Simulation summary

Q: What does r2SCAN ΔSCF on r2SCAN+rVV10 geometries give for a surface O atom (bonded to H and Zn; accepting an H bond from O; 0.7 Å above the adsorbate-free surface's top heavy atom) beside reacted H2O2 (split into HO2 (on Zn) and H (on O)) on (0001) face of wurtzite-structure ZnO after hydroxylation, carrying 5.6 OH bridges per nm² (surface coverage 0.92 nm⁻²) (remark: the slab has an unscreened polarization field; other products may be lower)?
A: The final-state component of the O 1s CLS (referenced to the substrate line) is 1.43 eV.